Calculated properties

formula & system & functional & remark & result \\
\hline
amorphous In-Ga-Zn oxide (In:Ga:Zn = 4:2:3) & O atom (bonded to 2 In and 2 Zn; 3.31 Å from the defect) at an O vacancy (charge +2; the missing O was bonded to 2 In, 1 Ga and 1 Zn; nearest metals Zn at 2.0 Å, In at 2.3 Å, In at 2.4 Å, Ga at 2.5 Å and Ga at 2.7 Å) & LAK on r2SCAN geometries & such values missed their lab check; a learned potential made the glass & nuclear quadrupole coupling constant C_Q of ¹⁷O 3.46 MHz \\
low-density a-InGaZnO$_4$ (ρ = 5.53 g/cm³) & O atom (bonded to 3 In and 1 Zn; 2.91 Å from the defect) at an O vacancy holding one H (charge +1; as H on metal; the missing O was bonded to 2 In and 1 Zn; nearest metals In at 2.1 Å, In at 2.1 Å, Zn at 2.7 Å, Zn at 3.6 Å and Zn at 3.6 Å) & LAK on r2SCAN geometries & such values missed their lab check; a learned potential made the glass & nuclear quadrupole coupling constant C_Q of ¹⁷O -1.45 MHz \\
amorphous gallium-zinc oxide (1:5 Ga:Zn) & O atom (bonded to 1 Ga and 3 Zn; 3.37 Å from the defect) at interstitial H (charge +1; as a hydroxyl; nearest metals Zn at 2.3 Å, Zn at 2.4 Å, Zn at 2.5 Å, Zn at 2.7 Å and Zn at 2.7 Å) & LAK on r2SCAN geometries & such values missed their lab check; a learned potential made the glass; includes a lasting rearrangement of the glass & nuclear quadrupole coupling constant C_Q of ¹⁷O -3.04 MHz \\
amorphous Ga$_2$O$_3$ (a-Ga$_2$O$_3$) & O atom (bonded to 3 Ga; 3.04 Å from the defect) at interstitial H (charge -1; as a hydroxyl; nearest metals Ga at 2.4 Å, Ga at 2.7 Å, Ga at 2.8 Å, Ga at 2.9 Å and Ga at 3.1 Å) & r²SCAN & such values missed their lab check; a learned potential made the glass; metals trap two of the electrons, and in HSE06 such forms are almost never as stable as charge +1 & nuclear quadrupole coupling constant C_Q of ¹⁷O 5.11 MHz; electric-field-gradient (EFG) asymmetry η 0.55 \\
amorphous indium-gallium oxide (3:1 In:Ga) & O atom (bonded to 4 In; 3.61 Å from the defect) at interstitial H (charge -1; as H on metal; nearest metals In at 1.8 Å, In at 2.0 Å, Ga at 3.3 Å, Ga at 3.4 Å and Ga at 3.5 Å) & HSE06 on r2SCAN geometries & such values missed their lab check; a learned potential made the glass; usually not the lowest form at this charge; includes a lasting rearrangement of the glass & nuclear quadrupole coupling constant C_Q of ¹⁷O 1.82 MHz \\
amorphous gallium-zinc oxide (1:1 Ga:Zn) & O atom (bonded to 2 Ga and 1 Zn; 3.28 Å from the defect) at interstitial H (charge +1; as a hydroxyl; nearest metals Ga at 2.4 Å, Ga at 2.4 Å, Ga at 2.9 Å, Ga at 3.1 Å and Ga at 3.7 Å) & r²SCAN & such values missed their lab check; a learned potential made the glass & nuclear quadrupole coupling constant C_Q of ¹⁷O 5.30 MHz; electric-field-gradient (EFG) asymmetry η 0.68 \\
a-In–Ga–Zn–O with cation ratio In:Ga:Zn = 1:3:2 & O atom (bonded to 2 Ga and 1 Zn; 3.71 Å from the defect) at interstitial H (charge -1; as H on metal; nearest metals Zn at 1.8 Å, In at 1.8 Å, Ga at 2.6 Å, Zn at 2.9 Å and Zn at 3.0 Å) & LAK on r2SCAN geometries & such values missed their lab check; a learned potential made the glass; usually not the lowest form at this charge & nuclear quadrupole coupling constant C_Q of ¹⁷O 4.69 MHz \\
amorphous In$_2$O$_3$ (a-In$_2$O$_3$) & O atom (bonded to 4 In at 2.14 to 2.28 Å) (the lower in coupling of 2 such), defect-free, quenched sample 3 & HSE06 on r2SCAN geometries & such values missed their lab check; a learned potential made the glass & nuclear quadrupole coupling constant C_Q of ¹⁷O -3.14 MHz \\
amorphous In-Ga-Zn oxide (In:Ga:Zn = 5:1:6) & O atom (bonded to 4 In; 2.85 Å from the defect) at an O vacancy (charge +2; the missing O was bonded to 3 In; nearest metals In at 2.3 Å, In at 2.5 Å, In at 3.0 Å, In at 3.2 Å and In at 3.3 Å) & HSE06 on r2SCAN geometries & such values missed their lab check; a learned potential made the glass; includes a lasting rearrangement of the glass & nuclear quadrupole coupling constant C_Q of ¹⁷O 5.45 MHz \\
amorphous In-Ga oxide (In:Ga = 1:2) & O atom (bonded to 1 In and 2 Ga; 3.95 Å from the defect) at an O vacancy (charge 0; the missing O was bonded to 1 In and 3 Ga; nearest metals In at 1.8 Å, Ga at 1.9 Å, Ga at 2.3 Å, Ga at 2.3 Å and Ga at 3.2 Å) & HSE06 on r2SCAN geometries & such values missed their lab check; a learned potential made the glass & nuclear quadrupole coupling constant C_Q of ¹⁷O 3.16 MHz \\
a-In–Ga–Zn–O with cation ratio In:Ga:Zn = 2:1:1 & O atom (bonded to 2 In, 1 Ga and 1 Zn; 2.41 Å from the defect) at an O vacancy (charge +2; the missing O was bonded to 1 In, 1 Ga and 1 Zn; nearest metals Ga at 2.1 Å, Zn at 2.1 Å, In at 2.3 Å, In at 3.7 Å and In at 3.8 Å) & HSE06 on r2SCAN geometries & such values missed their lab check; a learned potential made the glass & nuclear quadrupole coupling constant C_Q of ¹⁷O -3.48 MHz \\
a-In–Ga–Zn–O with cation ratio In:Ga:Zn = 5:1:3 & O atom (bonded to 3 In and 1 Zn; 3.20 Å from the defect) at interstitial H (charge -1; as a hydroxyl; nearest metals Zn at 2.6 Å, In at 2.6 Å, Zn at 3.0 Å, In at 3.0 Å and In at 3.2 Å) & HSE06 on r2SCAN geometries & such values missed their lab check; a learned potential made the glass; it may ionize in a larger cell; metals trap two of the electrons, and in HSE06 such forms are almost never as stable as charge +1; includes a lasting rearrangement of the glass & nuclear quadrupole coupling constant C_Q of ¹⁷O -2.35 MHz \\
amorphous indium-gallium oxide (1:1 In:Ga) & O atom (bonded to 1 In and 2 Ga; 3.17 Å from the defect) at an O vacancy (charge +2; the missing O was bonded to 1 In and 2 Ga; nearest metals Ga at 1.9 Å, In at 2.5 Å, Ga at 2.7 Å, In at 3.4 Å and Ga at 3.5 Å) & HSE06 on r2SCAN geometries & such values missed their lab check; a learned potential made the glass; includes a lasting rearrangement of the glass & nuclear quadrupole coupling constant C_Q of ¹⁷O 5.06 MHz \\
a-In–Ga–Zn–O with cation ratio In:Ga:Zn = 1:3:6 & O atom (bonded to 1 Ga and 3 Zn; 3.90 Å from the defect) at interstitial H (charge +1; as a hydroxyl; nearest metals Zn at 2.5 Å, Zn at 2.5 Å, Zn at 2.5 Å, In at 2.6 Å and Zn at 3.1 Å) & LAK on r2SCAN geometries & such values missed their lab check; a learned potential made the glass & nuclear quadrupole coupling constant C_Q of ¹⁷O 3.74 MHz \\
a-In–Ga–Zn–O with cation ratio In:Ga:Zn = 1:1:4 & O atom (bonded to 1 In, 1 Ga and 2 Zn at 1.84 to 2.41 Å), defect-free, quenched sample 3 & r2SCAN with semicore states & such values missed their lab check; a learned potential made the glass & nuclear quadrupole coupling constant C_Q of ¹⁷O 1.53 MHz \\
a-In–Ga–Zn–O with cation ratio In:Ga:Zn = 1:1:2 & O atom (bonded to 1 In, 1 Ga and 1 Zn; 3.07 Å from the defect) at an O vacancy holding two H (charge +2; as one H on metal and a hydroxyl; the missing O was bonded to 3 In and 1 Zn; nearest metals Zn at 1.9 Å, In at 2.0 Å, In at 2.3 Å, In at 2.9 Å and Zn at 3.7 Å) & LAK on r2SCAN geometries & such values missed their lab check; a learned potential made the glass & nuclear quadrupole coupling constant C_Q of ¹⁷O 5.49 MHz \\
a-In–Ga–Zn–O with cation ratio In:Ga:Zn = 2:2:1 & O atom (bonded to 3 In and 1 Ga at 1.87 to 2.41 Å), defect-free, quenched sample 8 & r2SCAN with semicore states & such values missed their lab check; a learned potential made the glass & nuclear quadrupole coupling constant C_Q of ¹⁷O 2.41 MHz \\
amorphous In-Ga-Zn oxide (In:Ga:Zn = 2:3:1) & O atom (bonded to 1 In and 2 Ga; 2.07 Å from the defect) at interstitial H (charge +1; as a hydroxyl; nearest metals Ga at 2.4 Å, In at 2.4 Å, Zn at 2.5 Å, Ga at 2.6 Å and Ga at 2.9 Å) & LAK on r2SCAN geometries & such values missed their lab check; a learned potential made the glass & nuclear quadrupole coupling constant C_Q of ¹⁷O 4.48 MHz \\